Simulation summary

[HSE06-D3(BJ)//r2SCAN+rVV10 with a ωB97M-V cluster correction] Si(100)-(2×1), with one OH and one H on each dimer, and every OH on the same side of the row, reaction O-H* + Hf(NEtMe)4 → O-Hf(NEtMe)3* + HNEtMe (first ligand exchange), 1.18 nm² cell (remark: r2SCAN+rVV10 missed its lab check on barriers; no saddle was found; the barrier from the intact adsorbed state is unknown): overall energy barrier including desorption (largest rise from any state to a later one) = 0.70 eV
[HISS] alpha-quartz SiO2 [P3221], Os on Si's site, net spin 2 μB at charge -2 and 3 μB at charge -3 (remark: a lower electronic state was found; an unsure charge correction; such values missed their lab check): Franck–Condon energy EFC in final charge state -2, from the ground-state geometry of initial charge state -3 = 1.56 eV, Huang–Rhys factor on the q = -2 potential energy surface, starting from the q = -3 structure = 49, accepting-mode phonon energy ħΩ for charge state -2, along the -2/-3 configuration coordinate = 27 meV, Franck–Condon energy EFC in final charge state -3, from the ground-state geometry of initial charge state -2 = 1.61 eV, Huang–Rhys factor on the q = -3 potential energy surface, starting from the q = -2 structure = 55, accepting-mode phonon energy ħΩ for charge state -3, along the -2/-3 configuration coordinate = 25 meV
[B2GP-PLYP-D3(BJ)//ωB97X-D3(BJ)] gaseous Zr(OMe)2, name: dimethoxozirconium (remark: not checked against measurements): VDE of the anion = 0.67 eV
[HSE06 on r2SCAN geometries] amorphous In-Ga-Zn oxide (In:Ga:Zn = 2:1:1), O atom (bonded to 3 In; 3.93 Å from the defect) at an O vacancy holding two H (charge +2; as one H on metal and a hydroxyl; the missing O was bonded to 4 In; nearest metals In at 2.0 Å, In at 2.3 Å, In at 2.4 Å, In at 2.7 Å and In at 3.6 Å) (remark: such values missed their lab check; a learned potential made the glass): ¹⁷O quadrupolar coupling constant C_Q = -5.45 MHz